DFT results

| Formula | Case | Functional | Remark | Isotropic hyperfine constant A_iso of ¹H [MHz] | Principal hyperfine parameter Aii of ¹H (smallest in magnitude) [MHz] | Principal hyperfine parameter Aii of ¹H (second largest in magnitude) [MHz] | Principal hyperfine parameter Aii of ¹H (largest in magnitude) [MHz] |
|---|---|---|---|---|---|---|---|
| low-density amorphous structure of InGaZnO4 at 5.53 grams per cubic centimetre | H atom (neighbours Zn at 1.75 Å (which has 2 O), Zn at 1.77 Å (3 O); nearest O at 2.61 and 2.91 Å) at an O vacancy holding two H (charge +1; as two H on metals; the missing O was bonded to 1 Ga and 2 Zn; nearest metals Zn at 1.8 Å, Ga at 2.2 Å, Zn at 2.5 Å, Zn at 3.3 Å and Ga at 3.7 Å) | HSE06 on r²SCAN geometries | a learned potential made the glass; the structure isn't a minimum in HSE06; this form is never the stable one in HSE06 | 580 | 579 | 580 | 582 |